Simulation summary

Crystal & Symmetry & System & Method & Remark & Result & experiment \\
\hline
monoclinic Pd₇Pt₃ (100) surface & C2/m & 6.9 Å thick layer & PBEsol & - & surface energy 2.18 J m-2 & - \\
tetragonal Fe₂YGeP (100) surface & I4mm & 3.9 Å thick layer & LDA & - & magnetic moment 0.36 μ_B/atom & - \\
tetragonal AlCu₂LaMg (100) surface & I-4m2 & 6.2 Å thick layer & PBEsol & - & surface energy 1.21 J m-2 & - \\
tetragonal NbTi & I4/mmm & - & MS-PBEl & - & electronic density of states near the Fermi level (within about 0.4 eV) 1.638 states/eV per atom & - \\
Co₉Nb₂Ta & - & film, in (0001) orientation,, ~12 Å thick, indexed on the ordered crystal's axes, outermost Co replaced by Pt & PBEsol & - & ⟨dNN⟩ 2.472 Å; distance between the outermost atomic planes 10.87 Å; first-neighbor distance from a substitutional site to the film's host atoms 2.585 Å & - \\
orthorhombic BaBF₅ & Amm2 & - & evGW@r2SCAN & - & calculated energy gap 11.94 eV & - \\
Zr2PtGe2 & P4/mbm & (100) surface, 13.1 Å film & r2SCAN+SOC & - & calculated energy gap 0.00 eV & - \\
Ca5Ag4Zn & P4/mmm & (101) surface, 14.3 Å film & PET-OMat-S (machine-learned potential) & - & surface energy 0.66 J m-2 & - \\
TiCo & Cmcm & (001) surface, 6.0 Å film & HSE06 & - & work function Φ 4.34 eV & - \\
tetragonal Nb₂TiGe₂ & P4/mbm & - & PET-MAD-S 1.6 (machine-learned potential) & without LO-TO splitting & ω_max(Γ) 308 cm-1 & - \\
rhombohedral Ga₄In₃P₃As₄ & R3m & Cd_In center (next to 4 As), 1 of 9 replaced & r2SCAN0 & doubtful & net spin magnetization integrated over the cell 0.000 μB; largest atomic spin magnetic moment 0.000 μB & - \\
monoclinic Hf₄S₅Se₂Te & Cm & V_Hf⁰ center (next to 3 S, 1 Se and 2 Te), 24-atom simulation cell, with respect to the elemental phases & MACE-MPA-0 (machine-learned potential) & doubtful: it includes the strain energy of another functional's geometry & ΔEf 4.61 eV & - \\
triclinic Hg₂Cd₃MgTe₆ & P1 & In_Hg center (site 1 of 2), 1 of 4 replaced & HSE06 & - & calculated widest DOS gap near the Fermi level EF 0.770 eV; calculated energy gap between occupied and unoccupied states 0.000 eV & - \\
rhombohedral GaScY₆N₈ & R-3m & Si_N center (site 2 of 4), 1 of 24 replaced & PBEsol & - & net spin magnetization integrated over the cell 1.01 μB; largest atomic spin magnetic moment 0.325 μB & - \\
rhombohedral SnGeSi₁₂ & R3m & Oᵢ⁰ center, 56-atom simulation cell, with respect to the elemental phases & r2SCAN & - & ΔEf -2.80 eV & - \\
TlCdFBr2 & P21/m & sheet, 1 layer & LDA & - & ΔHf -1.46 eV atom⁻¹ & - \\
triclinic Mo₃Ta₃Hf₂C₈ & P1 & - & r2SCAN & - & lattice parameter a 3.143 Å; lattice constant b 7.120 Å; unit-cell edge length c 8.355 Å & - \\
rhombohedral Co₃Mn₃Si₂ (11-20) surface & R3m & 5.9 Å thick layer & PBEsol & doubtful & calculated energy gap 0.00 eV & - \\
cubic RhLaSi (001) surface & P2₁3 & 12.7 Å thick layer & PBEsol+DMFT & - & calculated energy gap 0.00 eV & bulk RhLaSi (cubic, P213): band gap 0 eV (a metal, no gap) \\
Pd3Te8 & R-3 & neutral Te-on-Pd antisite, 33-atom cell, Pd-rich & r2SCAN & - & ΔEf 2.41 eV & - \\
tetragonal Nb₄TiGe₃ (101) surface & I4/mcm & 6.7 Å thick layer & r2SCAN & - & electronic density of states near the Fermi level (within about 0.2 eV) 0.698 states/eV per atom & - \\
orthorhombic FeLa₃C₃ & Cmcm & - & HSE06 & doubtful: it includes the strain energy of another functional's geometry & ΔHf 0.01 eV atom⁻¹ & - \\
monoclinic Ta₂CaSrN₂O₄ & Pm & - & r2SCAN & doubtful & harmonic average of the effective mass of holes over crystal directions 0.796 m₀ & - \\
tetragonal Mg₄CsAs₃ & P4/mmm & - & HSE06 & - & V/N 27.1 A^3/atom & - \\
rhombohedral CoFe₄Mn₂ (11-20) surface & R3m & 3.6 Å thick layer & r2SCAN & - & largest atomic spin magnetic moment 4.111 μB & - \\
BiBaBS4 & P-1 & zinc-on-boron substitution, sublattice concentration 1/6 & HSE06 & - & ΔE_sub 2.15 eV & - \\
tetragonal Al₆MoZr & P4/mmm & Y_Zr center, 1 of 4 replaced & HSE06 & - & electronic density of states near the Fermi level (within about 0.4 eV) 0.209 states/eV per atom & - \\
cubic AgBC₄N₄ & P-43m & Y_Ag center, 1 of 4 replaced & PBEsol & - & ΔE_sub -1.84 eV & - \\
orthorhombic RuB & Immm & - & GAM & doubtful: it includes the strain energy of another functional's geometry & ΔHf -0.35 eV atom⁻¹ & - \\
monoclinic Zn₄Mg₈Sr & C2/m & V_Mg⁰ center (12-fold site), 26-atom simulation cell, with respect to the elemental phases & r2SCAN & - & ΔEf 1.08 eV & - \\
tetragonal AlAg₂ (110) surface & P4/nmm & 8.1 Å thick layer & r2SCAN & - & work function Φ 4.32 eV & - \\
tetragonal Ir₇Fe & I4/mmm & Pt_Fe center, 1 of 4 replaced & rMS-RPBEl & doubtful: it includes the strain energy of another functional's geometry & ΔE_sub 0.81 eV & - \\